Simulation summary

r²SCAN predicts that monoclinic mercury titanate in C2/m has a formation energy of -2.1 eV per atom.

r²SCAN gives La2Bi4Al3Ir3O18 in P-3 a density of 9.76 g/cm³, an energy above competing phases of 121 meV/atom and a cohesive energy of 5.33 eV/atom.

r²SCAN+rVV10 gives monoclinic SnLa3CsTe3 in P2_1/m a bulk modulus of 37 GPa.

r²SCAN+rVV10 predicts that rhombohedral Pr2TeF4 in R-3m has a volume of 17 Å³ per atom.

HSE06+D3 gives HgZn2(SH)S2Cl in P21/m a volume of 20 Å³ per atom.

the study of a defect in DD-RSH-CAM (with r²SCAN's lattice and size correction) gives substitutional phosphorus on the selenium site in tetragonal BeZnSe2 in I-42d a defect's donor level by DD-RSH-CAM, below the conduction-band bottom of 3.19 eV, a defect's acceptor level by DD-RSH-CAM, above the valence-band top of 1.01 eV and a defect's deepest level by DD-RSH-CAM, from the nearer band edge of 1.01 eV.

evGW0 predicts that monoclinic Ru2Se3S in P2_1 has a computed band gap of 0.8 eV.

r²SCAN predicts that the (010) surface plane of monoclinic ZnTeO4 in P2_1/c has a surface energy of 1.1 J/m².